Simulation summary

rhombohedral Ba4RhO6 (R-3c)
functional: DFT-r2SCAN
nearest-neighbour bond length d(Rh–O): 2.07 Å
nearest-neighbour bond length d(Ba–O): 2.61 Å

triclinic CuSn(BO3)2 (P-1)
functional: DFT-r2SCAN
nearest-neighbour bond length d(B–O): 1.36 Å
nearest-neighbour bond length d(Cu–O): 2.00 Å
nearest-neighbour bond length d(Sn–O): 2.02 Å

tetragonal Sc2WRu5B2 (P4/mbm)
functional: DFT-r2SCAN
nearest-neighbour bond length d(Ru–B): 2.20 Å
nearest-neighbour bond length d(W–Ru): 2.61 Å
nearest-neighbour bond length d(Sc–B): 2.72 Å

CuSeS (Pmn21)
functional: DFT-r2SCAN
nearest-neighbour bond length d(Se–S): 2.19 Å
nearest-neighbour bond length d(Cu–S): 2.43 Å

orthorhombic YBiGeO5 (Pbca)
functional: DFT-r2SCAN
nearest-neighbour bond length d(Ge–O): 1.74 Å
nearest-neighbour bond length d(Bi–O): 2.15 Å
nearest-neighbour bond length d(Y–O): 2.30 Å

tetragonal Cu4Au3Al4 (I4/mmm)
functional: DFT-r2SCAN
nearest-neighbour bond length d(Cu–Al): 2.52 Å
nearest-neighbour bond length d(Au–Al): 2.67 Å
nearest-neighbour bond length d(Cu–Au): 2.72 Å

orthorhombic Ba3Au3P2 (Cmcm)
functional: r2SCAN+rVV10
nearest-neighbour bond length d(Au–P): 2.43 Å
nearest-neighbour bond length d(Ba–Au): 3.31 Å
nearest-neighbour bond length d(Ba–P): 3.35 Å

tetragonal Er2RuIn (P4/mmm)
functional: DFT-r2SCAN
nearest-neighbour bond length d(Er–Ru): 2.91 Å
nearest-neighbour bond length d(Er–In): 3.27 Å

triclinic C7H14BrNO (P-1)
functional: r2SCAN+rVV10
nearest-neighbour bond length d(H–N): 1.06 Å
nearest-neighbour bond length d(C–H): 1.08 Å
nearest-neighbour bond length d(C–O): 1.42 Å
nearest-neighbour bond length d(H–Br): 2.15 Å

monoclinic Ba3MgSn (P2_1/c)
functional: DFT-r2SCAN
nearest-neighbour bond length d(Mg–Sn): 3.04 Å
nearest-neighbour bond length d(Ba–Sn): 3.54 Å

Tm5As2O10Cl (C2/m)
functional: DFT-r2SCAN
nearest-neighbour bond length d(As–O): 1.75 Å
nearest-neighbour bond length d(Tm–O): 2.16 Å
nearest-neighbour bond length d(As–Cl): 2.99 Å

Ga3Sn5 (Cmmm)
functional: DFT-r2SCAN
nearest-neighbour bond length d(Ga–Sn): 2.93 Å
nearest-neighbour spacing d(Sn–Sn): 3.22 Å

RbHg2AuCl8 (P-1)
functional: r2SCAN+rVV10
nearest-neighbour bond length d(Au–Cl): 2.31 Å
nearest-neighbour bond length d(Hg–Cl): 2.32 Å
nearest-neighbour bond length d(Rb–Cl): 3.19 Å

hexagonal La10Sn3Bi3 (P-62m)
functional: DFT-r2SCAN
nearest-neighbour bond length d(La–Bi): 3.29 Å
nearest-neighbour bond length d(La–Sn): 3.29 Å
nearest-neighbour spacing d(La–La): 3.35 Å

orthorhombic Ca6Ag2In (Immm)
functional: DFT-r2SCAN
nearest-neighbour spacing d(Ag–Ag): 2.83 Å
nearest-neighbour bond length d(Ca–Ag): 3.03 Å
nearest-neighbour bond length d(Ca–In): 3.35 Å

monoclinic RbPuGeSe3 (P2_1/m)
functional: r2SCAN+rVV10
nearest-neighbour bond length d(Ge–Se): 2.44 Å
nearest-neighbour bond length d(Pu–Se): 2.88 Å
nearest-neighbour bond length d(Rb–Se): 3.43 Å

Rb3NdV2O8 (P-3m1)
functional: DFT-r2SCAN
nearest-neighbour bond length d(V–O): 1.65 Å
nearest-neighbour bond length d(Nd–O): 2.36 Å
nearest-neighbour bond length d(Rb–O): 2.71 Å

BaMgIr (P4/nmm)
functional: DFT-r2SCAN
nearest-neighbour bond length d(Mg–Ir): 2.72 Å
nearest-neighbour bond length d(Ba–Ir): 3.23 Å

tetragonal La8Sn5Sb (I-4)
functional: DFT-r2SCAN
nearest-neighbour bond length d(La–Sn): 3.25 Å
nearest-neighbour bond length d(La–Sb): 3.27 Å

Hf4C2N (C2/m)
functional: DFT-r2SCAN
nearest-neighbour bond length d(Hf–C): 2.23 Å
nearest-neighbour bond length d(Hf–N): 2.27 Å

triclinic Hg2WBr8 (P-1)
functional: r2SCAN+rVV10
nearest-neighbour bond length d(W–Br): 2.43 Å
nearest-neighbour bond length d(Hg–Br): 2.59 Å

monoclinic YbMnF7 (P2_1)
functional: r2SCAN+U
nearest-neighbour bond length d(Mn–F): 1.79 Å
nearest-neighbour bond length d(Yb–F): 2.11 Å

C20H28Ag2N4O10S2 (P-1)
functional: r2SCAN+rVV10
nearest-neighbour bond length d(Ag–N): 2.27 Å

tetragonal Ba4Am3O10 (I4/mmm)
functional: DFT-r2SCAN
nearest-neighbour bond length d(Am–O): 2.17 Å
nearest-neighbour bond length d(Ba–O): 2.55 Å

hexagonal Y5Sb4 (P6_3/mcm)
functional: r2SCAN+rVV10
nearest-neighbour bond length d(Y–Sb): 3.00 Å
nearest-neighbour spacing d(Y–Y): 3.23 Å

MgCu2Zn6 (Immm)
functional: DFT-r2SCAN
nearest-neighbour spacing d(Zn–Zn): 2.39 Å
nearest-neighbour bond length d(Cu–Zn): 2.61 Å
nearest-neighbour bond length d(Mg–Zn): 2.77 Å

rutile hafnia (P4_2/mnm)
functional: DFT-r2SCAN
nearest-neighbour bond length d(Hf–O): 2.09 Å

orthorhombic MgRu2P (Cmcm)
functional: DFT-r2SCAN
nearest-neighbour bond length d(Ru–P): 2.30 Å
nearest-neighbour bond length d(Mg–P): 2.67 Å

TaPt9In2 (P4/mmm)
functional: DFT-r2SCAN
nearest-neighbour spacing d(Pt–Pt): 2.75 Å
nearest-neighbour bond length d(Ta–Pt): 2.75 Å
nearest-neighbour bond length d(Pt–In): 2.81 Å

tetragonal ScNiGa5 (P4/mmm)
functional: DFT-r2SCAN
nearest-neighbour bond length d(Ni–Ga): 2.45 Å
nearest-neighbour spacing d(Ga–Ga): 2.61 Å
nearest-neighbour bond length d(Sc–Ga): 2.84 Å

K4CuGe2O7 (P-1)
functional: DFT-r2SCAN
nearest-neighbour bond length d(Ge–O): 1.71 Å
nearest-neighbour bond length d(Cu–O): 1.97 Å
nearest-neighbour bond length d(K–O): 2.64 Å

tetragonal Ra2CuHgO4 (P4/mmm)
functional: r2SCAN+U
nearest-neighbour bond length d(Hg–O): 1.97 Å
nearest-neighbour bond length d(Cu–O): 1.98 Å
nearest-neighbour bond length d(Ra–O): 2.79 Å